Computed values

Compound; Symmetry; measured; Functional; Remark; ΔE_f [eV per atom]
MoAg; Cmmm; -; DFT (LDA); doubtful: it includes the strain energy of another functional's geometry; 0.44
Ti2MoAl5; Pmm2; -; DFT-PBE; doubtful: it includes the strain energy of another functional's geometry; -0.33
Lu2ScAlO6; P4/mmm; -; MACE-MPA-0 (machine-learned potential); -; -3.16
MgPbSe2; P3m1; -; DFT (LDA); -; -0.71
B1-MoN; Fm-3m; MoN (phase not stated): formation enthalpy = -17 kcal/mol, or -0.369 eV/atom; DFT-PBEsol; -; -0.22
ZrO2; P4_2/nmc; ZrO2 (phase not stated): formation enthalpy = -1090 kJ/mol (298 K); RPBE; doubtful: it includes the strain energy of another functional's geometry; -3.20
Au2Ta2P3Cl3; Amm2; -; PET-OMat-S (machine-learned potential); -; -0.46
karrooite (MgTi2O5); Cmcm; formation enthalpy = -2509.3 kJ/mol (298 K, solution calorimetry); SevenNet-l3i5 (machine-learned potential); -; -3.00
Hf2ZrSe6; Immm; -; MACE-MPA-0 (machine-learned potential); -; -1.01
SrPbTi2O6; Amm2; -; SevenNet-l3i5+D3(BJ) (machine-learned potential); -; -2.80
Zr3TiO8; P-43m; -; DFT-r2SCAN; -; -3.68
ZnSiN2; P-6m2; -; PBE+D3; doubtful: it includes the strain energy of another functional's geometry; 0.44
TaWS8; P422; -; DFT-r2SCAN; -; -0.46
Au4Al5Sn3; P-42m; -; PET-OMat-S (machine-learned potential); -; -0.29
HfZr2N3; C2/m; -; DFT-r2SCAN; -; -2.00
Be3CdO4; Pm; -; MACE-MPA-0 (machine-learned potential); -; -2.25
Fe4P; Pm-3m; -; PW91; doubtful: it includes the strain energy of another functional's geometry; 0.52
Ba3ZrTi2O9; P4/mmm; -; DFT-r2SCAN; -; -3.50
4H-SrMnO3; P6_3/mmc; -; DFT-PBEsol; not the ground state; -2.39
InTe; P6_3/mmc; InTe (I4/mcm): formation enthalpy = -17.2 kcal/mol (298 K); DFT-r2SCAN; -; -0.38
HfNb3CN3; Amm2; -; PET-OMat-S (machine-learned potential); -; -1.09
Mn4Co3AgO12; R-3; -; PBE+U; -; -1.49
Sr2SnRuO6; I4/m; -; vdW-DF; -; -2.17
NaLiTe; P4/nmm; -; DFT-PBE; -; -1.00
Au3Ag2In2Si3; Pm; -; DFT-r2SCAN; -; 0.16
Ag2Mg2CO; R3m; -; SevenNet-0 (machine-learned potential); -; -0.23
TaWSe4; P-6m2; -; DFT-PBE; doubtful: it includes the strain energy of another functional's geometry; -0.67
Pt2TlZn; P4/mmm; -; PET-OMat-S (machine-learned potential); -; -0.19
Ta2O5; I4/mmm; Ta2O5 (phase not stated): formation enthalpy = -2090 kJ/mol (298 K); r2SCAN+rVV10; doubtful: it includes the strain energy of another functional's geometry; -2.92
Ta2PdS6; C2/m; -; DFT (LDA); doubtful: it includes the strain energy of another functional's geometry; -1.01
MnNi4; I4/mmm; -; PET-OMat-S (machine-learned potential); -; -0.01
ZrGe2SiTe8; C2/m; -; DFT-PBE; doubtful: it includes the strain energy of another functional's geometry; -0.07